{"compound": "BiIn", "space_group": "Fm-3m", "method": "r²SCAN+rVV10, with independent particles", "film extinction coefficient at 193 nm": 2.07, "optical constant n of the film at a wavelength of 193 nm": 0.85}
{"compound": "BiCdMg14", "space_group": "P-6m2", "method": "r²SCAN, with independent particles", "film extinction coefficient at 193 nm": 1.53, "optical constant n of the film at a wavelength of 193 nm": 0.15}
{"compound": "Fe5O13P3", "space_group": "P21/m", "method": "r²SCAN+U with the gap of HSE06, with independent particles", "film extinction coefficient at 193 nm": 0.28, "optical constant n of the film at a wavelength of 193 nm": 1.91}
{"compound": "In2PdCa", "space_group": "Cmcm", "method": "r²SCAN+rVV10, with independent particles", "film extinction coefficient at 193 nm": 1.73, "optical constant n of the film at a wavelength of 193 nm": 1.16, "film thickness required to reach an optical density of 3 at 193 nm [nm]": 64}
{"compound": "VTe", "space_group": "P4/nmm", "method": "r²SCAN+rVV10 with the gap of HSE06, with independent particles", "film extinction coefficient at 193 nm": 1.86, "optical constant n of the film at a wavelength of 193 nm": 1.39}
{"compound": "Hf2CSb", "space_group": "P63/mmc", "method": "r²SCAN+rVV10, with independent particles", "film extinction coefficient at 193 nm": 2.13, "optical constant n of the film at a wavelength of 193 nm": 1.84, "film thickness required to reach an optical density of 3 at 193 nm [nm]": 50}
{"compound": "InBiO4", "space_group": "Cmmm", "method": "r²SCAN, with independent particles", "film extinction coefficient at 193 nm": 0.69, "optical constant n of the film at a wavelength of 193 nm": 2.15, "film thickness required to reach an optical density of 3 at 193 nm [nm]": 151}
{"compound": "In4Au2Pr", "space_group": "Pnma", "method": "r²SCAN, with independent particles", "film extinction coefficient at 193 nm": 1.76, "optical constant n of the film at a wavelength of 193 nm": 0.92}
{"compound": "Sc2CaO4", "space_group": "Pnma", "method": "r²SCAN with the gap of HSE06, with independent particles", "film extinction coefficient at 193 nm": 0.21, "optical constant n of the film at a wavelength of 193 nm": 2.79}
{"compound": "In4Ca3O9", "space_group": "Cmm2", "method": "r²SCAN with the gap of HSE06, with independent particles", "film extinction coefficient at 193 nm": 0.43, "optical constant n of the film at a wavelength of 193 nm": 1.91}
{"compound": "Mg6ScY", "space_group": "P4/mmm", "method": "r²SCAN, with independent particles", "film extinction coefficient at 193 nm": 1.81, "optical constant n of the film at a wavelength of 193 nm": 0.33, "film thickness required to reach an optical density of 3 at 193 nm [nm]": 67}
{"compound": "Co", "space_group": "Fm-3m", "method": "r²SCAN, with independent particles", "film extinction coefficient at 193 nm": 1.54, "optical constant n of the film at a wavelength of 193 nm": 1.32}
{"compound": "Al2Ba3Ge3", "space_group": "Cmcm", "method": "r²SCAN+rVV10, with independent particles", "film extinction coefficient at 193 nm": 1.87, "optical constant n of the film at a wavelength of 193 nm": 0.86}
{"compound": "Zr5In3", "space_group": "P63/mcm", "method": "r²SCAN, with independent particles", "film extinction coefficient at 193 nm": 2.18, "optical constant n of the film at a wavelength of 193 nm": 2.26, "film thickness required to reach an optical density of 3 at 193 nm [nm]": 48}
{"compound": "Mo3Y2O12", "space_group": "Pba2", "method": "r²SCAN with the gap of HSE06, with independent particles", "film extinction coefficient at 193 nm": 1.24, "optical constant n of the film at a wavelength of 193 nm": 2.49}
{"compound": "Zn2CaGe2", "space_group": "I4/mmm", "method": "r²SCAN+rVV10, with independent particles", "film extinction coefficient at 193 nm": 2.34, "optical constant n of the film at a wavelength of 193 nm": 0.89}